{"formula": "pyrite-type PtP2", "sg": "#205", "case": "(001) biaxial strain, ε_∥ = +3%, ε_⊥ = 0", "xc": "PBEsol", "lowest optical phonon frequency at Γ (imaginary shown as negative) [cm-1]": 116.8, "relative permittivity ε_r (electronic contribution, averaged over directions)": 20.87, "n_∞ (orientational average)": 4.568}
{"formula": "Na2MgVF8", "sg": "#82", "xc": "r2SCAN", "maximum site-projected spin moment [Bohr magnetons]": 0.990}
{"formula": "AgCrP2Se6", "case": "sheet, uniaxially strained in-plane by +1.2%, normal to a shortest lattice vector", "xc": "PBEsol", "average nearest-neighbour interatomic distance [angstrom]": 2.308, "thickness between the outermost atoms [angstrom]": 3.353, "shortest Cr nearest-neighbour distance [angstrom]": 2.517, "longest Cr–neighbour distance in the first coordination sphere [angstrom]": 2.524, "transverse in-plane strain ε_trans [%]": -0.501}
{"formula": "CdIn2Se2Te2", "sg": "#5", "case": "uniaxially strained by +3% along [100], zero transverse strain", "xc": "PBE", "theoretical electronic band gap [eV]": 0.79}
{"formula": "CuZn6O7", "sg": "#44", "xc": "MACE-MPA-0 (machine-learned potential)", "shear modulus (VRH average) [GPa]": 33.78, "Hill Young's modulus E_H [GPa]": 92.93, "polycrystalline Poisson's ratio ν (Hill average)": 0.376, "polycrystalline P-wave velocity [km s⁻¹]": 5.584, "transverse acoustic velocity v_T in polycrystalline form [km s⁻¹]": 2.492, "Debye temperature from elastic wave velocities [K]": 361.8}
{"formula": "ordered Cd0.2Zn0.8S", "sg": "#160", "case": "uniaxially strained by +2.25% along [0001], zero transverse strain", "xc": "PBEsol", "CBM effective mass [m_0]": 0.15}
{"formula": "BiTeBr", "sg": "#186", "xc": "r2SCAN+D3(BJ)", "theoretical density [g/cm3]": 6.539, "average nearest-neighbour interatomic distance [angstrom]": 3.048, "lattice constant a [angstrom]": 4.288, "c-axis lattice parameter [angstrom]": 13.29, "mean Br-site bond distance (CN = 3) [angstrom]": 3.102, "measured": "BiTeBr (P3m1): density = 6.65 g/cm³"}
{"formula": "RuNi", "sg": "#123", "case": "under uniaxial strain of +1.5% in the [100] direction", "xc": "PBEsol", "theoretical electronic band gap [eV]": 0.00}